Simulation summary

DD-RSH-CAM gives substitutional cobalt on the aluminum site in monoclinic Al7BN8 (Cm) (chemically ordered alloy, 4b site, 4 N neighbors, mean bond length 1.90 Å) (remark: this method missed its lab check) a highest stable charge q of 3 e.

BEEF-vdW on rescaled rev-vdW-DF2 geometries gives subsurface F interstitial in Rh(110) (F in its lowest-energy position at 2.15–4.3 Å depth, 1.6 atoms nm⁻²) (remark: the same calculation in rev-vdW-DF2 missed its lab check on pure metals) a F absorption energy relative to gas-phase HF − ½ H2 (negative = exothermic) of 5.07 eV and a ΔE vs. F(ads) of 5.26 eV.

r²SCAN gives interstitial nitrogen in aluminium nitride (μ_tot(q = +1) = 2 μB, μ_tot(q = 0) = 1 μB) (remark: this method missed its lab check) a transition level ε(0/+) measured from the VBM of 1.70 eV and a transition level ε(0/+) measured down from the CBM of 3.20 eV.

r2SCAN on r2SCAN+rVV10 geometries predicts that a Cl atom (bonded to Al; accepting 2 H bonds from O) of intact adsorbed [AlMe2Cl]2 on α-cristobalite SiO2(101) with 4.9 single silanols per nm² (coverage 0.61 per nm²) (remark: partly dissociated, with a bond stretched by over 18%) has a ground-state q_Bader(Cl) of -0.79 e, a Bader charge of Cl with the core hole (hole charge included) of -0.01 e and a screening electrons gained by the adsorbate with the core hole (Bader count, which overstates charge transfer) of 0.11.

detailed balance with unit sticking on RPBE//rev-vdW-DF2 predicts that Hhfac adsorbed on Al/Cu-terminated η2-CuAl(001) (axes b < c < a) (Hhfac: hexafluoroacetylacetone (enol)) (remark: the same calculation in rev-vdW-DF2 missed its lab check on binding energies) has a log10 of the desorption rate constant in s⁻¹ at 200 °C of 3.7, a log10 of the desorption rate constant in s⁻¹ at 300 °C of 6.4 and a log10 of the desorption rate constant in s⁻¹ at 400 °C of 8.2.

PBEsol on HSE06 geometries gives a defect pair of substitutional magnesium on the silicon site and substitutional vanadium on the silicon site in 4H-carborundum (P63mc) (4H polytype, charge +1, spin 1, on the hexagonal site of Si and the quasi-cubic site of Si, about Cs symmetry, nucleus: Si with 4 C at 1.84 to 1.88 Å, 1.84 Å from the atom with the most spin, mean of 2 alike) a net spin within the atom's Voronoi cell of 0.006 electrons.

r2SCAN with HSE06 band edges gives substitutional iridium on the aluminum site in cubic ordered AlSb0.125As0.875 (F-43m) (site 16e of an ordered alloy, neighbours 3×As and 1×Sb, ⟨d⟩ = 2.49 Å, most favourable growth regime, elemental-referenced chemical potentials of -1.58 eV (Ir) and -0.53 eV (Al)) (remark: not checked against measurements) a defect formation energy at the valence band maximum (q = +2) of 2.70 eV, a defect formation energy at the valence band maximum (q = +1) of 2.96 eV, a defect formation energy at the valence band maximum (q = 0) of 3.74 eV, a defect formation energy at the valence band maximum (q = -1) of 5.09 eV, a defect formation energy at the valence band maximum (q = -2) of 7.05 eV and a defect formation energy at the valence band maximum (q = -3) of 8.94 eV.

r²SCAN predicts that an O atom (bonded to 1 In and 2 Ga; 3.82 Å from the defect) at interstitial H (charge -1; as H on metal; nearest metals Ga at 1.5 Å, Ga at 2.3 Å, Ga at 2.9 Å, Ga at 3.3 Å and In at 3.4 Å) in amorphous In-Ga-O with In:Ga = 1:5 (remark: not checked against measurements; a learned potential made the glass; usually not the lowest form at this charge; without the cell's charged background, about 0.2 eV higher per unit of positive charge; with the core hole its sign may differ) has an O 1s binding energy shift in the initial-state approximation, relative to the O mean in the pristine film of 0.38 eV and an initial-state ΔBE(O 1s) vs. the same atom without the defect of 0.09 eV.